Calculated properties

Ca1 Ir2 Nb2 (space group I4/mmm, tetragonal) was studied in r2SCAN, where its rigidity modulus equals 55 GPa and its E equals 147 GPa.

Within r2SCAN+rVV10, δ-Pd2Al3 is found to have a rigidity modulus of 75 GPa and an E of 193 GPa.

Hf1 N6 Re3 (space group P6_3/mcm, hexagonal) was studied in PBEsol, where its rigidity modulus equals 136 GPa and its E equals 344 GPa.

H3 N3 Sc4 (space group C2/m, monoclinic) was studied in r2SCAN, where its rigidity modulus equals 86 GPa and its E equals 213 GPa.

Within r2SCAN+rVV10, Sb4 Te3 (space group R-3m, rhombohedral) is found to have a rigidity modulus of 22 GPa and an E of 54 GPa.

hexagonal iron germanide (space group P6/mmm, hexagonal) was studied in r2SCAN, where its rigidity modulus equals 66 GPa and its E equals 165 GPa.

Within r2SCAN+rVV10, Ca2 Li2 Sn2 Te5 (space group P-3m1, trigonal) is found to have a rigidity modulus of 25 GPa and an E of 62 GPa.

B1 Mo1 O3 (space group R-3c, rhombohedral) was studied in r2SCAN, where its rigidity modulus equals 77 GPa and its E equals 205 GPa.

Within r2SCAN+rVV10, Br6 Er3 Tb1 (space group P2/m, monoclinic) is found to have a rigidity modulus of 10 GPa and an E of 26 GPa.

LiCd2AlTe4 (space group I-4) was studied in r2SCAN, where its rigidity modulus equals 15 GPa and its E equals 38 GPa.

O3 Ti1 Tl2 (space group Pnma, orthorhombic) was studied in r2SCAN, where its rigidity modulus equals 15 GPa and its E equals 37 GPa.

Al1 B6 Ta2 (space group P6/mmm, hexagonal) was studied in r2SCAN, where its rigidity modulus equals 169 GPa and its E equals 422 GPa.